formula & system & theory & remark & lower-bound log₁₀ uptake-rate ratio, Ru(0001)/hydroxylated Si$_{3}$N$_{4}$, at 150 °C & lower-bound log₁₀ uptake-rate ratio, Ru(0001)/hydroxylated Si$_{3}$N$_{4}$, at 250 °C & lower-bound log₁₀ uptake-rate ratio, Ru(0001)/hydroxylated Si$_{3}$N$_{4}$, at 350 °C & upper bound on log₁₀(r_Ru(0001)/r_Si$_{3}$N$_{4}$) for hydroxylated Si$_{3}$N$_{4}$ at 150 °C & upper bound on log₁₀(r_Ru(0001)/r_Si$_{3}$N$_{4}$) for hydroxylated Si$_{3}$N$_{4}$ at 250 °C & upper bound on log₁₀(r_Ru(0001)/r_Si$_{3}$N$_{4}$) for hydroxylated Si$_{3}$N$_{4}$ at 350 °C \\
\hline
bare Ru(0001) versus β-Si3N4(0001) with 6.0 OH and 6.0 NH per nm² & initial uptake of tricarbonyl(1,3-cyclohexadiene)ruthenium with no inhibitor, precursor at 10 Pa & transition-state theory on optB88-vdW//r²SCAN+rVV10 (no better than guessing on published processes) & r2SCAN+rVV10 missed its lab check on sticking probabilities; first steps on ideal surfaces, not a film's selectivity; the limits are for a further step that takes 1 s or no time; the slab has a lower form; this approach missed its lab check on selectivity; uptake on Ru(0001) may be too high & 10.6 & 9.5 & 8.7 & 14.0 & 12.3 & 11.0 \\